At the r²SCAN level, an O atom (bonded to 1 In and 3 Ga; to 2 In and 2 Ga without the defect; 3.95 Å from the defect) at an O vacancy (charge +2; the missing O was bonded to 2 In and 1 Ga; nearest metals In at 1.6 Å, Ga at 2.6 Å, In at 2.6 Å, Ga at 3.1 Å and Ga at 3.6 Å) in amorphous indium-gallium oxide (1:2 In:Ga) (remark: not checked against measurements; a learned potential made the glass; includes a lasting rearrangement of the glass; without the cell's charged background, about 0.2 eV higher per unit of positive charge; with the core hole its sign may differ) shows an initial-state ΔBE(O 1s) vs. the O mean in the defect-free film of 1.04 eV and an initial-state contribution to the O 1s binding energy shift, referenced to the same atom with no defect present of 1.25 eV.
According to r²SCAN, an O atom (bonded to 1 In and 2 Zn; to 2 In and 2 Zn without the defect; 2.34 Å from the defect) at interstitial H (charge +1; as a hydroxyl; nearest metals In at 2.6 Å, In at 2.6 Å, In at 2.8 Å, Zn at 2.9 Å and Zn at 3.1 Å) in amorphous In-Zn oxide (In:Zn = 1:1) (remark: not checked against measurements; a learned potential made the glass; without the cell's charged background, about 0.2 eV higher per unit of positive charge; with the core hole its sign may differ) has an initial-state ΔBE(O 1s) vs. the O mean in the defect-free film of -0.24 eV and an initial-state contribution to the O 1s binding energy shift, referenced to the same atom with no defect present of -0.30 eV.
At the r²SCAN level, an O atom (bonded to 4 In; 3.19 Å from the defect) at interstitial H (charge -1; as a hydroxyl; nearest metals In at 2.5 Å, In at 2.6 Å, In at 2.7 Å, In at 2.8 Å and In at 2.9 Å) in non-crystalline In2O3 (remark: not checked against measurements; a learned potential made the glass; it may ionize in a larger cell; metals trap two of the electrons, and in HSE06 such forms are almost never as stable as charge +1; includes a lasting rearrangement of the glass; without the cell's charged background, about 0.2 eV higher per unit of positive charge; with the core hole its sign may differ) shows an initial-state ΔBE(O 1s) vs. the O mean in the defect-free film of 0.65 eV and an initial-state contribution to the O 1s binding energy shift, referenced to the same atom with no defect present of -0.03 eV.
According to r²SCAN, an O atom (bonded to 3 In; 3.09 Å from the defect) at an O vacancy (charge +2; the missing O was bonded to 1 In and 2 Ga; nearest metals In at 1.9 Å, Ga at 2.5 Å, Ga at 2.6 Å, Ga at 3.0 Å and Ga at 3.3 Å) in In-Ga-Zn oxide (amorphous, 2:3:1 metal atomic ratio) (remark: not checked against measurements; a learned potential made the glass; without the cell's charged background, about 0.2 eV higher per unit of positive charge; with the core hole its sign may differ) has an initial-state ΔBE(O 1s) vs. the O mean in the defect-free film of 0.24 eV and an initial-state contribution to the O 1s binding energy shift, referenced to the same atom with no defect present of 0.15 eV.
At the r²SCAN level, an O atom (bonded to 3 Ga and 1 Zn; 2.60 Å from the defect) at an O vacancy holding two H (charge +2; as one H on metal and a hydroxyl; the missing O was bonded to 1 In, 1 Ga and 1 Zn; nearest metals Ga at 2.0 Å, In at 2.2 Å, Zn at 2.2 Å, Ga at 3.2 Å and Ga at 3.8 Å) in In-Ga-Zn oxide (amorphous, 1:4:1 metal atomic ratio) (remark: not checked against measurements; a learned potential made the glass; without the cell's charged background, about 0.2 eV higher per unit of positive charge; with the core hole its sign may differ) shows an initial-state ΔBE(O 1s) vs. the O mean in the defect-free film of 0.65 eV and an initial-state contribution to the O 1s binding energy shift, referenced to the same atom with no defect present of 0.41 eV.
According to r²SCAN, an O atom (bonded to 2 Ga and 2 Zn; 2.49 Å from the defect) at an O vacancy holding one H (charge +1; as H on metal; the missing O was bonded to 1 In, 1 Ga and 2 Zn; nearest metals Zn at 1.8 Å, Zn at 1.9 Å, In at 2.2 Å, Ga at 2.3 Å and Zn at 3.4 Å) in In-Ga-Zn oxide (amorphous, 2:1:3 metal atomic ratio) (remark: not checked against measurements; a learned potential made the glass; without the cell's charged background, about 0.2 eV higher per unit of positive charge; with the core hole its sign may differ) has an initial-state ΔBE(O 1s) vs. the O mean in the defect-free film of 0.92 eV and an initial-state contribution to the O 1s binding energy shift, referenced to the same atom with no defect present of 0.67 eV.
According to r²SCAN, an O atom (neighbours Ga at 1.83 Å (which has 4 O), Zn at 1.96 Å (3 O), In at 2.09 Å (5 O); 2.73 Å from the defect) at interstitial H (charge -1; as H on metal; nearest metals Zn at 1.6 Å, In at 1.9 Å, In at 3.0 Å, In at 3.4 Å and In at 3.5 Å) in amorphous In-Ga-Zn oxide (In:Ga:Zn = 3:1:1) (remark: not checked against measurements; a learned potential made the glass; usually not the lowest form at this charge; without the cell's charged background, about 0.2 eV higher per unit of positive charge; with the core hole its sign may differ) has an initial-state ΔBE(O 1s) vs. the O mean in the defect-free film of -0.44 eV and an initial-state contribution to the O 1s binding energy shift, referenced to the same atom with no defect present of -0.64 eV.
According to r²SCAN, an O atom (bonded to 2 In and 1 Ga; 3.78 Å from the defect) at interstitial H (charge -1; as a hydroxyl; nearest metals In at 2.6 Å, In at 2.6 Å, Ga at 2.8 Å, Ga at 2.9 Å and In at 2.9 Å) in amorphous indium-gallium oxide (2:1 In:Ga) (remark: not checked against measurements; a learned potential made the glass; it may ionize in a larger cell; metals trap two of the electrons, and in HSE06 such forms are almost never as stable as charge +1; includes a lasting rearrangement of the glass; without the cell's charged background, about 0.2 eV higher per unit of positive charge; with the core hole its sign may differ) has an initial-state ΔBE(O 1s) vs. the O mean in the defect-free film of 0.13 eV and an initial-state contribution to the O 1s binding energy shift, referenced to the same atom with no defect present of 0.00 eV.
According to r²SCAN, an O atom (bonded to 4 Zn; 2.27 Å from the defect) at interstitial H (charge +1; as a hydroxyl; nearest metals Zn at 2.4 Å, Zn at 2.4 Å, Zn at 2.6 Å, Zn at 2.6 Å and In at 2.7 Å) in amorphous indium-zinc oxide (1:5 In:Zn) (remark: not checked against measurements; a learned potential made the glass; without the cell's charged background, about 0.2 eV higher per unit of positive charge; with the core hole its sign may differ) has an initial-state ΔBE(O 1s) vs. the O mean in the defect-free film of 0.30 eV and an initial-state contribution to the O 1s binding energy shift, referenced to the same atom with no defect present of 0.10 eV.
At the r²SCAN level, an O atom (bonded to 1 Ga and 3 Zn; 3.40 Å from the defect) at an O vacancy (charge 0; the missing O was bonded to 4 Zn; nearest metals Zn at 1.6 Å, Zn at 1.7 Å, Zn at 1.9 Å, Zn at 2.4 Å and Zn at 3.1 Å) in amorphous gallium-zinc oxide (1:5 Ga:Zn) (remark: not checked against measurements; a learned potential made the glass; with the core hole its sign may differ) shows an initial-state ΔBE(O 1s) vs. the O mean in the defect-free film of -0.13 eV and an initial-state contribution to the O 1s binding energy shift, referenced to the same atom with no defect present of -0.35 eV.
At the r²SCAN level, an O atom (bonded to 2 In and 1 Zn; 2.86 Å from the defect) at interstitial H (charge +1; as a hydroxyl; nearest metals Zn at 2.5 Å, In at 2.7 Å, Zn at 3.0 Å, Zn at 3.1 Å and Ga at 3.4 Å) in amorphous InGaZnO4 of low density (5.24 g/cm³) (remark: not checked against measurements; a learned potential made the glass; includes a lasting rearrangement of the glass; without the cell's charged background, about 0.2 eV higher per unit of positive charge; with the core hole its sign may differ) shows an initial-state ΔBE(O 1s) vs. the O mean in the defect-free film of -0.71 eV and an initial-state contribution to the O 1s binding energy shift, referenced to the same atom with no defect present of 0.33 eV.
According to r²SCAN, an O atom (bonded to 1 Ga and 3 Zn; 2.75 Å from the defect) at interstitial H (charge -1; as H on metal; nearest metals In at 1.8 Å, Ga at 2.2 Å, Zn at 2.6 Å, Zn at 2.7 Å and Ga at 2.9 Å) in In-Ga-Zn oxide (amorphous, 5:1:6 metal atomic ratio) (remark: not checked against measurements; a learned potential made the glass; usually not the lowest form at this charge; without the cell's charged background, about 0.2 eV higher per unit of positive charge; with the core hole its sign may differ) has an initial-state ΔBE(O 1s) vs. the O mean in the defect-free film of -0.30 eV and an initial-state contribution to the O 1s binding energy shift, referenced to the same atom with no defect present of -0.05 eV.
According to r²SCAN, an O atom (bonded to 3 In and 1 Zn; 3.94 Å from the defect) at an O vacancy holding one H (charge +1; as H on metal; the missing O was bonded to 4 Zn; nearest metals Zn at 1.9 Å, Zn at 1.9 Å, Zn at 2.0 Å, Zn at 2.5 Å and Zn at 3.5 Å) in amorphous In-Zn oxide (In:Zn = 1:2) (remark: not checked against measurements; a learned potential made the glass; without the cell's charged background, about 0.2 eV higher per unit of positive charge; with the core hole its sign may differ) has an initial-state ΔBE(O 1s) vs. the O mean in the defect-free film of -0.03 eV and an initial-state contribution to the O 1s binding energy shift, referenced to the same atom with no defect present of 0.04 eV.